Simulation summary

Q: What does HSE06 + Boltzmann transport with a constant mean free path give for SnNb₃S₆ in P6₃/mcm, #193 (relaxed using the r2SCAN functional) (remark: not checked against measurements)?
A: The [ρ(B) − ρ(0)]/ρ(0) (orbital, B ⊥ J, mean of three axes, Bλ = 100 T nm) is 1.8 %, the [ρ(B) − ρ(0)]/ρ(0) (orbital, B ⊥ J, mean of three axes, Bλ = 1000 T nm) is 47 %, the orbital magnetoresistance with field parallel to current (average of three axes, B times mean free path = 100 T nm) is 0.17 % and the orbital magnetoresistance with field parallel to current (average of three axes, B times mean free path = 1000 T nm) is 0.88 %.

Task: estimate the r²SCAN+SOC + Boltzmann transport with a constant mean free path result for CdMo₆S₈ in R3̄, #148 (relaxed using the r2SCAN functional) (remark: not checked against measurements).
Answer: [ρ(B) − ρ(0)]/ρ(0) (orbital, B ⊥ J, mean of three axes, Bλ = 100 T nm) 1.1 %, [ρ(B) − ρ(0)]/ρ(0) (orbital, B ⊥ J, mean of three axes, Bλ = 1000 T nm) 33 %, orbital magnetoresistance with field parallel to current (average of three axes, B times mean free path = 100 T nm) 0.70 % and orbital magnetoresistance with field parallel to current (average of three axes, B times mean free path = 1000 T nm) 19 %

Task: estimate the r²SCAN + Boltzmann transport with a constant mean free path result for CaAg₂ in Imma, #74 (crystal structure from r²SCAN, cell edges a, b, c in order of increasing length) (remark: not checked against measurements).
Answer: [ρ(B) − ρ(0)]/ρ(0) (orbital, B ⊥ J, mean of three axes, Bλ = 100 T nm) 2.5 %, [ρ(B) − ρ(0)]/ρ(0) (orbital, B ⊥ J, mean of three axes, Bλ = 1000 T nm) 50 %, orbital magnetoresistance with field parallel to current (average of three axes, B times mean free path = 100 T nm) 1.5 % and orbital magnetoresistance with field parallel to current (average of three axes, B times mean free path = 1000 T nm) 23 %

Task: estimate the LAK + Boltzmann transport with a constant mean free path result for Zr₃NiO in Cmcm, #63 (DFT-r2SCAN optimised structure, a0 < c0 < b0) (remark: not checked against measurements).
Answer: [ρ(B) − ρ(0)]/ρ(0) (orbital, B ⊥ J, mean of three axes, Bλ = 100 T nm) 1.2 %, [ρ(B) − ρ(0)]/ρ(0) (orbital, B ⊥ J, mean of three axes, Bλ = 1000 T nm) 30 %, orbital magnetoresistance with field parallel to current (average of three axes, B times mean free path = 100 T nm) 0.53 % and orbital magnetoresistance with field parallel to current (average of three axes, B times mean free path = 1000 T nm) 7.1 %

Task: estimate the r²SCAN + Boltzmann transport with a constant mean free path result for Y₃Os in Pnma, #62 (r2SCAN cell and atomic positions, with b > a > c) (remark: not checked against measurements).
Answer: [ρ(B) − ρ(0)]/ρ(0) (orbital, B ⊥ J, mean of three axes, Bλ = 100 T nm) 3.9 %, [ρ(B) − ρ(0)]/ρ(0) (orbital, B ⊥ J, mean of three axes, Bλ = 1000 T nm) 88 %, orbital magnetoresistance with field parallel to current (average of three axes, B times mean free path = 100 T nm) 2.5 % and orbital magnetoresistance with field parallel to current (average of three axes, B times mean free path = 1000 T nm) 43 %

Q: What does r²SCAN+SOC + Boltzmann transport with a constant mean free path give for Ba₂Mg₁₇ in R3̄m, #166 (relaxed using the r2SCAN functional) (remark: not checked against measurements)?
A: The [ρ(B) − ρ(0)]/ρ(0) (orbital, B ⊥ J, mean of three axes, Bλ = 100 T nm) is 11 %, the [ρ(B) − ρ(0)]/ρ(0) (orbital, B ⊥ J, mean of three axes, Bλ = 1000 T nm) is 210 %, the orbital magnetoresistance with field parallel to current (average of three axes, B times mean free path = 100 T nm) is 5.8 % and the orbital magnetoresistance with field parallel to current (average of three axes, B times mean free path = 1000 T nm) is 64 %.

Task: estimate the HSE06 + Boltzmann transport with a constant mean free path result for LaPt in Cmcm, #63 (DFT-r2SCAN optimised structure, a0 < c0 < b0) (remark: not checked against measurements).
Answer: [ρ(B) − ρ(0)]/ρ(0) (orbital, B ⊥ J, mean of three axes, Bλ = 100 T nm) 1.3 %, [ρ(B) − ρ(0)]/ρ(0) (orbital, B ⊥ J, mean of three axes, Bλ = 1000 T nm) 29 %, orbital magnetoresistance with field parallel to current (average of three axes, B times mean free path = 100 T nm) 0.63 % and orbital magnetoresistance with field parallel to current (average of three axes, B times mean free path = 1000 T nm) 16 %

Task: estimate the HSE06 + Boltzmann transport with a constant mean free path result for WRh3 in P63/mmc (r2SCAN structure) (remark: not checked against measurements).
Answer: [ρ(B) − ρ(0)]/ρ(0) (orbital, B ⊥ J, mean of three axes, Bλ = 100 T nm) 1.0 %, [ρ(B) − ρ(0)]/ρ(0) (orbital, B ⊥ J, mean of three axes, Bλ = 1000 T nm) 34 %, orbital magnetoresistance with field parallel to current (average of three axes, B times mean free path = 100 T nm) 0.32 % and orbital magnetoresistance with field parallel to current (average of three axes, B times mean free path = 1000 T nm) 7.1 %

Task: estimate the r²SCAN+SOC + Boltzmann transport with a constant mean free path result for Au₂Be in I4/mmm, #139 (relaxed using the r2SCAN functional) (remark: not checked against measurements).
Answer: [ρ(B) − ρ(0)]/ρ(0) (orbital, B ⊥ J, mean of three axes, Bλ = 100 T nm) 1.1 %, [ρ(B) − ρ(0)]/ρ(0) (orbital, B ⊥ J, mean of three axes, Bλ = 1000 T nm) 29 %, orbital magnetoresistance with field parallel to current (average of three axes, B times mean free path = 100 T nm) 0.45 % and orbital magnetoresistance with field parallel to current (average of three axes, B times mean free path = 1000 T nm) 9.1 %

Task: estimate the HSE06 + Boltzmann transport with a constant mean free path result for ZrPtAl in P6̄2c, #190 (relaxed using the r2SCAN functional) (remark: not checked against measurements).
Answer: [ρ(B) − ρ(0)]/ρ(0) (orbital, B ⊥ J, mean of three axes, Bλ = 100 T nm) 2.0 %, [ρ(B) − ρ(0)]/ρ(0) (orbital, B ⊥ J, mean of three axes, Bλ = 1000 T nm) 66 %, orbital magnetoresistance with field parallel to current (average of three axes, B times mean free path = 100 T nm) 0.79 % and orbital magnetoresistance with field parallel to current (average of three axes, B times mean free path = 1000 T nm) 15 %

Task: estimate the r²SCAN + Boltzmann transport with a constant mean free path result for Cu₅Sn₂S₇ in C2, #5 (structure optimized with r2SCAN, axes chosen so that a > c > b) (remark: not checked against measurements).
Answer: [ρ(B) − ρ(0)]/ρ(0) (orbital, B ⊥ J, mean of three axes, Bλ = 100 T nm) 1.6 %, [ρ(B) − ρ(0)]/ρ(0) (orbital, B ⊥ J, mean of three axes, Bλ = 1000 T nm) 39 %, orbital magnetoresistance with field parallel to current (average of three axes, B times mean free path = 100 T nm) 0.96 % and orbital magnetoresistance with field parallel to current (average of three axes, B times mean free path = 1000 T nm) 23 %

Task: estimate the LAK + Boltzmann transport with a constant mean free path result for WCoB in Pnma, #62 (structure optimized with r2SCAN, axes chosen so that c > a > b) (remark: not checked against measurements).
Answer: [ρ(B) − ρ(0)]/ρ(0) (orbital, B ⊥ J, mean of three axes, Bλ = 100 T nm) 1.8 %, [ρ(B) − ρ(0)]/ρ(0) (orbital, B ⊥ J, mean of three axes, Bλ = 1000 T nm) 50 %, orbital magnetoresistance with field parallel to current (average of three axes, B times mean free path = 100 T nm) 0.50 % and orbital magnetoresistance with field parallel to current (average of three axes, B times mean free path = 1000 T nm) 10 %

Task: estimate the LAK + Boltzmann transport with a constant mean free path result for Zr5Rh2In4 in Pbam (r2SCAN structure, axes c < a < b) (remark: not checked against measurements).
Answer: [ρ(B) − ρ(0)]/ρ(0) (orbital, B ⊥ J, mean of three axes, Bλ = 100 T nm) 5.3 %, [ρ(B) − ρ(0)]/ρ(0) (orbital, B ⊥ J, mean of three axes, Bλ = 1000 T nm) 130 %, orbital magnetoresistance with field parallel to current (average of three axes, B times mean free path = 100 T nm) 2.1 % and orbital magnetoresistance with field parallel to current (average of three axes, B times mean free path = 1000 T nm) 25 %

Task: estimate the r²SCAN + Boltzmann transport with a constant mean free path result for famatinite (Cu₃SbS₄) (relaxed using the r2SCAN functional) (remark: not checked against measurements; it has a gap, or nearly one, in some functional, so may be no metal).
Answer: [ρ(B) − ρ(0)]/ρ(0) (orbital, B ⊥ J, mean of three axes, Bλ = 100 T nm) 3.4 %, [ρ(B) − ρ(0)]/ρ(0) (orbital, B ⊥ J, mean of three axes, Bλ = 1000 T nm) 120 %, orbital magnetoresistance with field parallel to current (average of three axes, B times mean free path = 100 T nm) 2.4 % and orbital magnetoresistance with field parallel to current (average of three axes, B times mean free path = 1000 T nm) 26 %

Q: What does r²SCAN+SOC + Boltzmann transport with a constant mean free path give for Y2Au2In in P4/mbm (r2SCAN structure) (remark: not checked against measurements)?
A: The [ρ(B) − ρ(0)]/ρ(0) (orbital, B ⊥ J, mean of three axes, Bλ = 100 T nm) is 2.1 %, the [ρ(B) − ρ(0)]/ρ(0) (orbital, B ⊥ J, mean of three axes, Bλ = 1000 T nm) is 49 %, the orbital magnetoresistance with field parallel to current (average of three axes, B times mean free path = 100 T nm) is 1.0 % and the orbital magnetoresistance with field parallel to current (average of three axes, B times mean free path = 1000 T nm) is 14 %.

Task: estimate the r²SCAN+SOC + Boltzmann transport with a constant mean free path result for LaRh₃B₂ in P6/mmm, #191 (relaxed using the r2SCAN functional) (remark: not checked against measurements).
Answer: [ρ(B) − ρ(0)]/ρ(0) (orbital, B ⊥ J, mean of three axes, Bλ = 100 T nm) 0.81 %, [ρ(B) − ρ(0)]/ρ(0) (orbital, B ⊥ J, mean of three axes, Bλ = 1000 T nm) 36 %, orbital magnetoresistance with field parallel to current (average of three axes, B times mean free path = 100 T nm) 0.37 % and orbital magnetoresistance with field parallel to current (average of three axes, B times mean free path = 1000 T nm) 11 %